{"compound": "BaRuO4", "space_group": "Pna21, orthorhombic", "method": "DFT (r2SCAN)", "shear modulus G [GPa]": 19, "modulus of elasticity in tension [GPa]": 50}
{"compound": "Sr2FeTiO6", "space_group": "Fm-3m, cubic", "method": "DFT (r2SCAN)", "E_form [eV per atom]": -2.83}
{"compound": "Sm2MnScO6", "space_group": "P21/c, monoclinic", "method": "r2SCAN+U", "cell volume per atom [Å³ per atom]": 12.2}
{"compound": "Sr16Ca8Ti23TeO72", "space_group": "P1, triclinic", "method": "hybrid DFT (HSE06)", "computed energy band gap [eV]": 2.00}
{"compound": "Pd5AgAu3In", "space_group": "C2/m, monoclinic", "method": "DFT (r2SCAN)", "E_form [eV per atom]": -0.23}
{"compound": "CuAl3O6", "space_group": "R-3, rhombohedral", "method": "hybrid DFT (HSE06)", "computed energy band gap [eV]": 2.69}
{"compound": "Ba2BiTaO6", "space_group": "R-3", "system": "(11-20) surface", "method": "DFT (r2SCAN)", "remark": "may be polar", "γ_surf [J/m2]": 1.19}
{"compound": "TaMoC", "space_group": "P-3m1, trigonal", "method": "DFT (PBEsol)", "magnetic moment per atom [Bohr magnetons per atom]": 0.00}
{"compound": "Sc3SiB6", "space_group": "Cmcm, orthorhombic", "method": "DFT (r2SCAN)", "cell volume per atom [Å³ per atom]": 10.9}
{"compound": "CdInF3", "space_group": "P4/nmm, tetragonal", "system": "Na incorporated on the Cd sublattice", "method": "a hydrogen-like model (on r2SCAN+rVV10's band mass)", "remark": "a hydrogen-like estimate", "dopant acceptor ionization energy EA − EV [eV]": 0.03, "min(ET − EV, EC − ET) for the deepest defect level [eV]": 0.03}
{"compound": "Hf3Zr4TaC4N4", "space_group": "P63/mmc, hexagonal", "method": "DFT (r2SCAN)", "crystallographic density Dx [g/cm^3]": 10.16, "energy relative to competing phases [meV per atom]": 24, "E_coh per atom [eV per atom]": 7.70, "N(EF) [per eV per atom]": 0.25}
{"compound": "Sc2Hf3Si3", "space_group": "P63/mcm", "system": "(0001) surface", "method": "DFT (r2SCAN)", "γ_surf [J/m2]": 1.75}
{"compound": "SrRhSn4(112) surface", "space_group": "Cmcm, orthorhombic", "method": "DFT (r2SCAN)", "vacuum work function [eV]": 3.86}
{"compound": "rocksalt lithium bromide(210) surface", "method": "r2SCAN+rVV10", "γ_surf [J/m2]": 0.34}
{"compound": "BiRe2O6(100) surface", "space_group": "C2/c, monoclinic", "method": "DFT (r2SCAN)", "H2O adsorption energy ΔE_ads in the molecular state from r2SCAN [eV]": -0.78}
{"compound": "PbBiVO5", "space_group": "P-1", "method": "DFT (r2SCAN)", "E_form [eV per atom]": -1.95}
{"compound": "BaSi5PN9", "space_group": "Cm, monoclinic", "method": "DFT (r2SCAN)", "E_form [eV per atom]": -1.24}
{"compound": "Ni2MoO6", "space_group": "Pbcn, orthorhombic", "system": "element: O", "method": "r2SCAN+U", "O vacancy formation energy E_vac at the surface [eV]": 0.63}
{"compound": "CrV3MoO12", "space_group": "C2, monoclinic", "method": "r2SCAN+U", "cell volume per atom [Å³ per atom]": 11.8}
{"compound": "Co2Zn2N", "space_group": "P4/mmm", "system": "face: (0 0 1)", "method": "r2SCAN, with faces that a learned potential relaxed and DFT didn't", "5 nm particle formation energy from slabs optimized with a machine learning potential rather than DFT [eV per atom]": 0.249}
{"compound": "TiPd4Zn3", "space_group": "P21/m", "system": "(001) surface, slab: large", "method": "DFT (r2SCAN)", "O adsorption energy (r2SCAN) [eV]": 0.67, "adsorption energy of CO calculated with the r²SCAN functional [eV]": -0.96, "difference in adsorption energy (O minus CO) at the r2SCAN level [eV]": 1.63}
{"compound": "Mg3Be4Te7", "space_group": "C2, monoclinic", "system": "Li incorporated on the Be sublattice", "method": "the study of a defect (r2SCAN, against HSE06's band edges, with one trapped carrier's self-interaction removed)", "formation energy of the defect with the Fermi level at mid-gap, under growth conditions that favour it [eV]": -0.08}
{"compound": "Zr2O", "space_group": "P-3m1", "system": "(01-13) surface", "method": "DFT (r2SCAN)", "vacuum work function [eV]": 3.15}
{"compound": "Co3Ni2Pd", "space_group": "C2/m, monoclinic", "method": "DFT (r2SCAN)", "site magnetic moment (max.) [μ_B]": 1.99, "μ0M [T]": 1.26, "unsigned degree of spin polarisation at EF [%]": 69, "energy gain of the FM state over the most stable alternative spin configuration [meV per magnetic atom]": 22}
{"compound": "Al4Nb3O14(010) surface", "space_group": "P-1, triclinic", "system": "on: anion", "method": "DFT (r2SCAN)", "ΔE_H* (anion site) [eV]": -3.16}
{"compound": "Ni8O9", "space_group": "P-31m", "method": "r2SCAN+U", "crystallographic density Dx [g/cm^3]": 6.36, "energy relative to competing phases [meV per atom]": 75, "N(EF) [per eV per atom]": 0.36}
{"compound": "KRh2GeO6", "space_group": "P21/m, monoclinic", "method": "DFT (r2SCAN)", "crystallographic density Dx [g/cm^3]": 4.70, "energy relative to competing phases [meV per atom]": 27, "E_coh per atom [eV per atom]": 4.65}
{"compound": "InSeBr", "space_group": "R3m", "method": "G0W0 with spin-orbit coupling", "computed energy band gap [eV]": 2.65}
{"compound": "Li6Cd2ZnSi3Se12", "space_group": "Pmn21", "method": "r2SCAN+rVV10", "magnetic moment per atom [Bohr magnetons per atom]": 0.00}
{"compound": "YScN2", "space_group": "R-3m, rhombohedral", "method": "derived from HSE06, and from the study of doping limits (r2SCAN, against HSE06's band edges)", "doping-limit window width [eV]": 3.14}
{"compound": "Na7AgTe4", "space_group": "P-43m, cubic", "method": "r2SCAN+rVV10", "magnetic moment per atom [Bohr magnetons per atom]": 0.00}
{"compound": "SbAsO3", "space_group": "Cc, monoclinic", "method": "r2SCAN+rVV10", "sliding energy barrier [meV Å⁻²]": 2.73, "interlayer slip barrier (harder-to-shear interface if there are two) [meV Å⁻²]": 2.73}